When Ga-site In in a sheet of GaBNP (1 in 8) is calculated with r2SCAN+D3(BJ), the ionization potential (IP) is 5.5 eV.